Computed values

r2SCAN gives Ni₇Si₂Sb (I4/mmm, #139) a density of states at the Fermi level of 0.48 per eV per atom.
HSE06 predicts that C3H9F6N3O2V2 (P2221) has a largest sphere-integrated V moment magnitude of 0.72 μ_B and a largest sphere-integrated O moment magnitude of 0.11 μ_B.
r2SCAN+U gives TlCrF₃ (P4/mbm, #127) a magnitude of the Cr spin magnetic moment with spin-orbit coupling of 3.09 μ_B.
r2SCAN gives YRhSn₂ (Cmcm, #63) a dNN(Rh–Sn) of 2.74 Å and a dNN(Y–Rh) of 2.95 Å.
r2SCAN predicts that Y6GaSe2S3 (C2/m) has a Fermi-level DOS projected onto Y 4d orbitals (per eV per Y atom) of 0.54, a Fermi-level DOS projected onto Ga 4s orbitals (per eV per Ga atom) of 0.003, a Fermi-level DOS projected onto Ga 4p orbitals (per eV per Ga atom) of 0.24, a Fermi-level DOS projected onto Se 4p orbitals (per eV per Se atom) of 0.069 and a Fermi-level DOS projected onto S 3p orbitals (per eV per S atom) of 0.059.
HSE06 gives La₂Pd₂O₇ (Fd3̄m, #227) a calculated min. direct gap of 2.53 eV and a bandgap calculated with spin–orbit coupling (SOC) of 2.03 eV.
r2SCAN+rVV10 gives MoTeS (P6₃mc, #186) a per-atom electron population of the occupied S(3p) states of 4.4 and a S 3p-band center vs. VBM (occupied states) of -3.94 eV.
r2SCAN+rVV10 predicts that C₁₃H₁₃N₃O₄ (Pc, #7) has a C46 of 1.1 GPa.
r2SCAN+rVV10 gives K₃Ag₃Bi₂ (R3̄m, #166) an E(VB) − E(VB−1) of 0.00 eV.
r2SCAN gives BaSrIn (I4mm) a magnetization of 0.035 T and a P(EF) of 32 %.
r2SCAN shifted to the HSE06 gap predicts that CaSbF₅ (Pbcm, #57) has an index of refraction along a at a wavelength of 589 nm of 1.64, a RI at 589 nm (along b) of 1.64 and a refractive index n in the crystallographic c direction at λ = 589 nm of 1.70.
r2SCAN+rVV10 gives YSe2Cl2 (C2/m) a m*_DOS,h of 4.8 m_e, a 300 K effective density of valence-band states NV of 2.7e+20 cm⁻³ and an E(VB) − E(VB−1) of 0.65 eV.